DFT results

At the DFT (r2SCAN) level, CrNdOS2 (C2/m, #12) shows an electron density of states mass of 2.5 m_e, an effective density of conduction states at 300 K of 9.7e+19 per cm³, a distance to the next conduction band of its spin of 0.45 eV, a distance to the conduction bottom of the other spin of 0.42 eV, a hole mass of 0.41 m_e and a hole density of states mass of 0.44 m_e.
According to DFT (r2SCAN), MnAg2GeS4 (I-42m, #121) has an electron density of states mass of 0.32 m_e, an effective density of conduction states at 300 K of 4.5e+18 per cm³, a distance to the next conduction band of its spin of 1.04 eV, a hole mass of 2.1 m_e, a hole density of states mass of 3.9 m_e and an effective density of valence states at 300 K of 1.9e+20 per cm³.
At the r2SCAN+rVV10 level, YbK2I4 (I4/mmm, #139) shows an electron density of states mass of 1.2 m_e, an effective density of conduction states at 300 K of 3.4e+19 per cm³, a distance to the next conduction band of 0.02 eV, a hole density of states mass of 34 m_e, an effective density of valence states at 300 K of 4.9e+21 per cm³ and a distance to the next valence band of 0.00 eV.
According to DFT (r2SCAN), Zn7CaO8 (P3m1, #156) has an electron density of states mass of 0.23 m_e, an effective density of conduction states at 300 K of 2.8e+18 per cm³, a distance to the next conduction band of 4.10 eV, a hole mass of 2.6 m_e, a hole density of states mass of 4.0 m_e and an effective density of valence states at 300 K of 2e+20 per cm³.
At the r2SCAN+rVV10 level, InYNa2Br6 (R3, #146) shows an electron density of states mass of 8.0 m_e, an effective density of conduction states at 300 K of 5.7e+20 per cm³, a distance to the next conduction band of 0.02 eV, a hole mass of 3.5 m_e, a hole density of states mass of 3.8 m_e and an effective density of valence states at 300 K of 1.8e+20 per cm³.
At the r2SCAN+U level, RbMoS2O8 (P-3, #147) shows an electron density of states mass of 10 m_e, an effective density of conduction states at 300 K of 8.3e+20 per cm³, a distance to the next conduction band of its spin of 0.00 eV, a distance to the conduction bottom of the other spin of 0.17 eV, a hole mass of 22 m_e and a hole density of states mass of 17 m_e.
At the DFT (r2SCAN) level, Hg3Rb4F10 (I4/mmm, #139) shows an electron density of states mass of 0.55 m_e, an effective density of conduction states at 300 K of 1e+19 per cm³, a distance to the next conduction band of 0.70 eV, a hole mass of 1.6 m_e, a hole density of states mass of 3.7 m_e and an effective density of valence states at 300 K of 1.8e+20 per cm³.
At the r2SCAN+rVV10 level, orthorhombic calcium bromide shows an electron density of states mass of 0.86 m_e, an effective density of conduction states at 300 K of 2e+19 per cm³, a distance to the next conduction band of 0.32 eV, a hole mass of 2.3 m_e, a hole density of states mass of 2.5 m_e and an effective density of valence states at 300 K of 9.9e+19 per cm³.